Crystal; Symmetry; System; Method; Result; measured
InAlSb2; P-4m2; -2.25% biaxial strain in the (001) plane; DFT-PBE; "unit-cell parameter a 4.439 angstrom; c 6.558 angstrom; density 4.950 g/cm^3; nearest-neighbor distance averaged over all atoms 2.727 angstrom; minimum first-shell coordination distance d_min of Al 2.694 angstrom; maximum first-shell bond length around aluminum 2.694 angstrom"; -
trigonal zirconium molybdenum nitride (Zr₂MoN₃); P3̄m1; biaxially strained by +2% in the (0001) plane; DFT-PBEsol; "unit-cell parameter a 3.244 angstrom; c 7.435 angstrom; density 7.851 g/cm^3; nearest-neighbor distance averaged over all atoms 2.231 angstrom; minimum first-shell coordination distance d_min of Mo 2.206 angstrom; maximum first-shell bond length around molybdenum 2.206 angstrom"; -
trigonal tantalum niobium carbide (TaNbC); P3m1; +2.4% [11̄00] uniaxial strain; DFT-PBE; "unit-cell parameter a 3.179 angstrom; c 24.78 angstrom; density 11.12 g/cm^3; nearest-neighbor distance averaged over all atoms 2.193 angstrom; minimum first-shell coordination distance d_min of Nb 2.192 angstrom; maximum first-shell bond length around niobium 2.230 angstrom"; -
hexagonal WMoS₂Te₂; P6̄m2; under 6 GPa; PBE+D3(BJ); "unit-cell parameter a 3.242 angstrom; c 12.37 angstrom; density 8.836 g/cm^3; nearest-neighbor distance averaged over all atoms 2.541 angstrom; minimum first-shell coordination distance d_min of Mo 2.663 angstrom; maximum first-shell bond length around molybdenum 2.663 angstrom"; -
cubic LaMnO₃; -; under 2 GPa; DFT-PBE; "unit-cell parameter a 3.886 angstrom; density 6.843 g/cm^3; nearest-neighbor distance averaged over all atoms 2.104 angstrom; average distance from the Mn site to its 6 nearest neighbors 1.943 angstrom"; LaMnO3 (Pnma) at ambient pressure: density 6600 kg/m³ (298 K, from lattice constants)
orthorhombic NiAuSn₈ intermetallic; C222; -; DFT-PBEsol; "unit-cell parameter a 6.398 angstrom; length of lattice vector b 11.42 angstrom; c 6.426 angstrom; density 8.522 g/cm^3; nearest-neighbor distance averaged over all atoms 2.713 angstrom"; -
orthorhombic titanium iridium niobium oxide (TiIr₂NbO₈); Cmmm; under 8 GPa; DFT (r2SCAN); "unit-cell parameter a 6.431 angstrom; length of lattice vector b 6.450 angstrom; c 6.196 angstrom; density 8.441 g/cm^3; nearest-neighbor distance averaged over all atoms 1.968 angstrom; minimum first-shell coordination distance d_min of Ti 1.941 angstrom"; -
monoclinic ordered PbSe₀.₆Te₀.₄; C2/m; -; DFT (r2SCAN); "unit-cell parameter a 7.743 angstrom; length of lattice vector b 4.470 angstrom; c 18.41 angstrom; density 8.042 g/cm^3; nearest-neighbor distance averaged over all atoms 3.145 angstrom; ∠(a, c) of the conventional cell 98.05 degrees"; -